| formula | space group | case | functional | remark | q_max (stable charge states) [e] | lowest thermodynamically stable charge state [e] |
|---|---|---|---|---|---|---|
| ordered Ga₀.₅Al₀.₅Sb | P4̄m2, tetragonal | Zr_Al center, ordered phase of the alloy | r2SCAN+rVV10 with HSE06 band edges | this method missed its lab check | 1 | 0.00 |